Calculated properties

a-InGaZnO4 (cooling rate 3 K/ps), O atom (bonded to 2 In and 3 Zn; to 2 In and 2 Zn without the defect; 3.58 Å from the defect) at interstitial H (charge -1; as a hydroxyl; nearest metals Ga at 2.4 Å, Ga at 2.4 Å, Zn at 2.5 Å, In at 3.1 Å and In at 3.2 Å); r2SCAN (remark: not checked against measurements; a learned potential made the glass; metals trap two of the electrons, and in HSE06 such forms are almost never as stable as charge +1; includes a lasting rearrangement of the glass; without the cell's charged background, about 0.2 eV higher per unit of positive charge; with the core hole its sign may differ); initial-state O 1s binding-energy shift (relative to its element's mean in the defect-free film) -0.20 eV; initial-state O 1s binding-energy shift (relative to the same atom without the defect) -0.08 eV
amorphous In-Ga-Zn oxide (In:Ga:Zn = 10:1:1), O atom (bonded to 3 In and 1 Ga; 2.75 Å from the defect) at an O vacancy holding two H (charge +2; as one H on metal and a hydroxyl; the missing O was bonded to 2 In, 1 Ga and 1 Zn; nearest metals In at 2.1 Å, Zn at 2.2 Å, In at 2.2 Å, Ga at 2.4 Å and Ga at 3.7 Å); r2SCAN (remark: not checked against measurements; a learned potential made the glass; without the cell's charged background, about 0.2 eV higher per unit of positive charge; with the core hole its sign may differ); initial-state O 1s binding-energy shift (relative to its element's mean in the defect-free film) 0.29 eV; initial-state O 1s binding-energy shift (relative to the same atom without the defect) 0.23 eV
amorphous Ga2O3, O atom (bonded to 3 Ga; 2.15 Å from the defect) at an O vacancy (charge 0; the missing O was bonded to 3 Ga; nearest metals Ga at 1.3 Å, Ga at 1.7 Å, Ga at 2.4 Å, Ga at 3.3 Å and Ga at 3.7 Å); r2SCAN (remark: not checked against measurements; a learned potential made the glass; with the core hole its sign may differ); initial-state O 1s binding-energy shift (relative to its element's mean in the defect-free film) 0.51 eV; initial-state O 1s binding-energy shift (relative to the same atom without the defect) 0.66 eV
amorphous In-Ga mixed oxide with a molar In-to-Ga ratio of 1:1, O atom (bonded to 2 In and 1 Ga; 2.77 Å from the defect) at interstitial H (charge -1; as a hydroxyl; nearest metals In at 2.6 Å, In at 2.7 Å, Ga at 2.8 Å, In at 2.8 Å and In at 3.0 Å); r2SCAN (remark: not checked against measurements; a learned potential made the glass; the structure isn't a minimum in HSE06; metals trap two of the electrons, and in HSE06 such forms are almost never as stable as charge +1; includes a lasting rearrangement of the glass; without the cell's charged background, about 0.2 eV higher per unit of positive charge; with the core hole its sign may differ); initial-state O 1s binding-energy shift (relative to its element's mean in the defect-free film) -0.10 eV; initial-state O 1s binding-energy shift (relative to the same atom without the defect) 0.04 eV
amorphous In-Ga-Zn oxide (In:Ga:Zn = 4:2:3), O atom (bonded to 2 In and 2 Ga; to 1 In and 2 Ga without the defect; 3.98 Å from the defect) at interstitial H (charge -1; as a hydroxyl; nearest metals In at 2.4 Å, In at 2.5 Å, Ga at 2.9 Å, Ga at 2.9 Å and In at 3.1 Å); r2SCAN (remark: not checked against measurements; a learned potential made the glass; it may ionize in a larger cell; metals trap two of the electrons, and in HSE06 such forms are almost never as stable as charge +1; includes a lasting rearrangement of the glass; without the cell's charged background, about 0.2 eV higher per unit of positive charge; with the core hole its sign may differ); initial-state O 1s binding-energy shift (relative to its element's mean in the defect-free film) 0.20 eV; initial-state O 1s binding-energy shift (relative to the same atom without the defect) 0.59 eV
amorphous In-Ga-Zn oxide (In:Ga:Zn = 4:1:1), O atom (bonded to 3 In and 1 Zn; 2.72 Å from the defect) at interstitial H (charge +1; as a hydroxyl; nearest metals In at 2.7 Å, Ga at 2.7 Å, In at 2.7 Å, In at 2.8 Å and In at 2.9 Å); r2SCAN (remark: not checked against measurements; a learned potential made the glass; without the cell's charged background, about 0.2 eV higher per unit of positive charge; with the core hole its sign may differ); initial-state O 1s binding-energy shift (relative to its element's mean in the defect-free film) 0.20 eV; initial-state O 1s binding-energy shift (relative to the same atom without the defect) 0.08 eV
amorphous InGaZnO_x (In/Ga/Zn molar ratio 3/1/2), O atom (bonded to 1 In, 1 Ga and 2 Zn; 3.50 Å from the defect) at interstitial H (charge -1; as a hydroxyl; nearest metals Zn at 2.5 Å, Ga at 2.6 Å, Zn at 2.6 Å, Zn at 2.6 Å and In at 2.7 Å); r2SCAN (remark: not checked against measurements; a learned potential made the glass; it may ionize in a larger cell; metals trap two of the electrons, and in HSE06 such forms are almost never as stable as charge +1; includes a lasting rearrangement of the glass; without the cell's charged background, about 0.2 eV higher per unit of positive charge; with the core hole its sign may differ); initial-state O 1s binding-energy shift (relative to its element's mean in the defect-free film) 0.36 eV; initial-state O 1s binding-energy shift (relative to the same atom without the defect) -0.12 eV
amorphous InGaZnO_x (In/Ga/Zn molar ratio 1/3/6), O atom (bonded to 1 In, 1 Ga and 2 Zn; 2.93 Å from the defect) at an O vacancy holding one H (charge +1; as H on metal; the missing O was bonded to 1 In, 2 Ga and 1 Zn; nearest metals Ga at 1.8 Å, Zn at 1.9 Å, In at 2.6 Å, Ga at 2.9 Å and Ga at 3.3 Å); r2SCAN (remark: not checked against measurements; a learned potential made the glass; includes a lasting rearrangement of the glass; without the cell's charged background, about 0.2 eV higher per unit of positive charge; with the core hole its sign may differ); initial-state O 1s binding-energy shift (relative to its element's mean in the defect-free film) 0.72 eV; initial-state O 1s binding-energy shift (relative to the same atom without the defect) -0.04 eV
amorphous In-Zn mixed oxide with a molar In-to-Zn ratio of 2:1, O atom (bonded to 4 In; 3.67 Å from the defect) at interstitial H (charge +1; as a hydroxyl; nearest metals Zn at 2.7 Å, In at 2.7 Å, In at 2.9 Å, Zn at 3.0 Å and In at 3.2 Å); r2SCAN (remark: not checked against measurements; a learned potential made the glass; without the cell's charged background, about 0.2 eV higher per unit of positive charge; with the core hole its sign may differ); initial-state O 1s binding-energy shift (relative to its element's mean in the defect-free film) 0.01 eV; initial-state O 1s binding-energy shift (relative to the same atom without the defect) 0.20 eV
amorphous InGaZnO_x (In/Ga/Zn molar ratio 2/1/1), O atom (neighbours Ga at 1.86 Å (which has 4 O), In at 2.25 Å (4 O), Zn at 2.25 Å (4 O), In at 2.29 Å (6 O); 2.45 Å from the defect) at an O vacancy (charge 0; the missing O was bonded to 1 In, 1 Ga and 1 Zn; nearest metals Ga at 1.5 Å, In at 1.7 Å, Zn at 2.0 Å, Ga at 3.1 Å and Zn at 3.5 Å); r2SCAN (remark: not checked against measurements; a learned potential made the glass; with the core hole its sign may differ); initial-state O 1s binding-energy shift (relative to its element's mean in the defect-free film) 0.40 eV; initial-state O 1s binding-energy shift (relative to the same atom without the defect) 0.43 eV
amorphous In-Zn mixed oxide with a molar In-to-Zn ratio of 1:3, O atom (bonded to 1 In and 2 Zn; to 1 In and 3 Zn without the defect; 3.06 Å from the defect) at an O vacancy holding one H (charge +1; as H on metal; the missing O was bonded to 3 In and 1 Zn; nearest metals Zn at 2.0 Å, In at 2.1 Å, In at 2.2 Å, In at 2.7 Å and Zn at 2.8 Å); r2SCAN (remark: not checked against measurements; a learned potential made the glass; without the cell's charged background, about 0.2 eV higher per unit of positive charge; with the core hole its sign may differ); initial-state O 1s binding-energy shift (relative to its element's mean in the defect-free film) -0.11 eV; initial-state O 1s binding-energy shift (relative to the same atom without the defect) -0.09 eV
amorphous InGaZnO_x (In/Ga/Zn molar ratio 5/1/6), O atom (bonded to 1 In and 3 Zn; to 2 In and 2 Zn without the defect; 3.14 Å from the defect) at an O vacancy holding one H (charge -1; as H on metal; the missing O was bonded to 2 In and 2 Zn; nearest metals In at 1.6 Å, In at 1.9 Å, In at 2.5 Å, Zn at 2.5 Å and Zn at 2.8 Å); r2SCAN (remark: not checked against measurements; a learned potential made the glass; it may ionize in a larger cell; metals trap two of the electrons, and in HSE06 such forms are almost never as stable as charge +1; includes a lasting rearrangement of the glass; without the cell's charged background, about 0.2 eV higher per unit of positive charge; with the core hole its sign may differ); initial-state O 1s binding-energy shift (relative to its element's mean in the defect-free film) -0.28 eV; initial-state O 1s binding-energy shift (relative to the same atom without the defect) -0.16 eV
amorphous In-Ga oxide (In:Ga = 3:1), O atom (bonded to 2 Ga; to 1 In and 2 Ga without the defect; 2.39 Å from the defect) at an O vacancy holding one H (charge +1; as H on metal; the missing O was bonded to 1 In and 2 Ga; nearest metals Ga at 2.1 Å, In at 2.3 Å, Ga at 2.7 Å, Ga at 3.3 Å and In at 3.5 Å); r2SCAN (remark: not checked against measurements; a learned potential made the glass; without the cell's charged background, about 0.2 eV higher per unit of positive charge; with the core hole its sign may differ); initial-state O 1s binding-energy shift (relative to its element's mean in the defect-free film) -0.50 eV; initial-state O 1s binding-energy shift (relative to the same atom without the defect) 0.15 eV
amorphous InGaZnO_x (In/Ga/Zn molar ratio 3/1/1), O atom (of a hydroxyl; neighbours Zn at 1.95 Å (which has 4 O), Zn at 2.03 Å (4 O), In at 2.18 Å (5 O); H at 0.969 Å; 0.97 Å from the defect) at interstitial H (charge -1; as a hydroxyl; nearest metals Zn at 2.3 Å, Zn at 2.5 Å, In at 2.5 Å, In at 2.8 Å and Ga at 3.0 Å); r2SCAN (remark: not checked against measurements; a learned potential made the glass; metals trap two of the electrons, and in HSE06 such forms are almost never as stable as charge +1; includes a lasting rearrangement of the glass; without the cell's charged background, about 0.2 eV higher per unit of positive charge; with the core hole its sign may differ); initial-state O 1s binding-energy shift (relative to its element's mean in the defect-free film) 1.06 eV; initial-state O 1s binding-energy shift (relative to the same atom without the defect) 0.52 eV
amorphous In-Ga-Zn oxide (In:Ga:Zn = 5:1:3), O atom (neighbours In at 2.13 Å (which has 6 O), In at 2.25 Å (5 O), In at 2.28 Å (6 O), In at 2.30 Å (6 O)), defect-free, quenched sample 2; r2SCAN (remark: not checked against measurements; a learned potential made the glass); initial-state O 1s binding-energy shift (relative to its element's mean in the defect-free film) -0.39 eV
amorphous InGaZnO_x (In/Ga/Zn molar ratio 1/2/1), O atom (of a hydroxyl; neighbours Ga at 1.92 Å (which has 4 O), Ga at 1.99 Å (5 O); H at 0.981 Å; 0.98 Å from the defect) at interstitial H (charge +1; as a hydroxyl; nearest metals Ga at 2.4 Å, Ga at 2.4 Å, Ga at 2.7 Å, Ga at 2.8 Å and Ga at 3.2 Å); r2SCAN (remark: not checked against measurements; a learned potential made the glass; includes a lasting rearrangement of the glass; without the cell's charged background, about 0.2 eV higher per unit of positive charge; with the core hole its sign may differ); initial-state O 1s binding-energy shift (relative to its element's mean in the defect-free film) 0.61 eV; initial-state O 1s binding-energy shift (relative to the same atom without the defect) 0.64 eV